First-principles data

1. Au3AgIn in P3m1: r2SCAN meta-GGA lattice parameter a 4.553 Å, c-axis length 5.693 Å
2. fcc Co, substitutional Pt, on 1 of 27 sublattice sites: GGA-PBE lattice parameter a 3.541 Å, mean distance between the dopant and its 12 nearest neighbours 2.553 Å, lattice volume change on a per-atom basis 1.988 %
3. SeS2 in C2: PBEsol+D3(BJ) (remark: doubtful: it includes the strain energy of another functional's geometry) ΔH_mix from the P3221 end members Se and S 23.90 meV/atom
4. WMoC2 in Pmm2, neutral Mo vacancy, 32-atom cell, from the pure elements: PET-OMat-S (machine-learned potential) defect formation enthalpy ΔHf 5.52 eV
5. ordered Al0.5Ga0.5N in P3m1, (11-20) surface, 6.3 Å slab: PBE0@PBE computed minimum direct band gap 4.264 eV
6. 1T-Nb2CS2 in P-3m1, sheet, 1 layer: PBE+rVV10L E_vac − EF 5.54 eV
7. SbInSeTe2 in R3m, sheet, 3 layers: MACE-MPA-0+D3(BJ) (machine-learned potential) cleavage energy 0.47 J m⁻²
8. FeCdBr4 in C2/m, two-dimensional (2D) nanosheet, 2-layer: rVV10 cleavage energy 0.28 J m⁻²
9. Cs2LiGaH4F2 in C2/m: r2SCAN meta-GGA (remark: doubtful) direction-averaged hole mass mh (harmonic mean) 1.077 m₀
10. Ti2HfN3 in I4/mmm, B dopant on a N site (next to 4 Hf and 2 Ti), on 1 of 15 sublattice sites: GGA-PBEsol ΔE_sub 3.35 eV
11. NbSi2 in P3112, vanadium dopant on a Nb site, on 1 of 9 sublattice sites: r2SCAN meta-GGA electronic DOS in a window of about ±0.4 eV centered on the Fermi energy 0.323 states/eV per atom
12. ThSi2 in I41/amd: r2SCAN meta-GGA lattice parameter a 4.141 Å, c-axis length 14.37 Å; vs experiment: a = 4.126, c = 14.346 Å (α, ThSi2 type)